Mg2Ti18Al4C15 (C2/m) was studied in r²SCAN, where its calculated band gap equals 0.00 eV. Within r²SCAN, orthorhombic TaNiPt (Ama2, orthorhombic) is found to have a calculated band gap of 0.00 eV. Within HSE, trigonal ThHf$_2$Se$_6$ (P$\bar{3}$1m, trigonal) is found to have a calculated band gap of 1.88 eV. trigonal Tm$_2$ZrN$_3$ (P$\bar{3}$m1, trigonal) was studied in r²SCAN (remark: 4f levels left out), where its calculated band gap equals 0.00 eV. Within r²SCAN, monoclinic CaCeTiN$_3$ (C2/c, monoclinic) is found to have a calculated band gap of 0.20 eV. Within r²SCAN, rhombohedral Co$_3$IrSb$_4$S$_4$ (R3, rhombohedral) is found to have a calculated band gap of 0.82 eV. Within HSE, orthorhombic K$_2$ZnO$_2$ (Ibam, orthorhombic) is found to have a calculated band gap of 3.62 eV. Within r²SCAN, triclinic Na$_7$Be$_8$MnSiO$_4$(AsO$_4$)$_7$ (P1, triclinic) is found to have a calculated band gap of 3.60 eV.